According to r2SCAN with independent particles and G0W0's gap, at 365 nm, Sr2MgWO6 (I4/m) (gap: G0W0, wavelength: 365, thickness: 500) has a refractive index at 365 nm (for photon energies below the direct gap) of 2.13 and a Δn at 365 nm (for hν < direct E<sub>g</sub>) of 0.007.